At the DFT (PBEsol) level, digold trioxide (0 1 0) (space group Fdd2, #43) (t_film = 12.8 Å) shows an E_vac − E_CBM of 6.32 eV.
According to HSE06 hybrid DFT, the (0001) surface of alpha-quartz SiO2 (space group P3221) (9.1 Å film) has an E_vac − E_CBM of 4.10 eV. Experimentally, SiO2 (phase not stated) has an electron affinity of 0.9 eV.
At the SCAN level, a sheet of Zr2SnPtSe8 shows an E_vac − E_CBM of 5.08 eV.
According to r2SCAN+rVV10, zinc-blende Si0.5Ge0.5 (1 1 0) (9.8 Å film with H-terminated surfaces) has an E_vac − E_CBM of 3.37 eV.